First-principles data

PBE+D3(BJ) run on GaInSeTe in R3m, no. 160, free-standing 2D crystal, 2L (remark: doubtful) finished: CBM depth below vacuum = 4.6 eV
PBEsol run on hafnia, (100)-cut slab, ~10 Å thick, outermost O replaced by Se finished: CBM depth below vacuum = 4.9 eV
HSE06@PBE run on alpha-quartz SiO2 in P3121, (0001) surface, 7.3 Å film finished: CBM depth below vacuum = 4.3 eV; vs lab value: SiO2 (amorphous): electron affinity = 0.9 eV (298 K)
r²SCAN+D3(BJ) run on antimony(III) telluride in R-3m, no. 166, free-standing 2D crystal, 3L finished: CBM depth below vacuum = 4.3 eV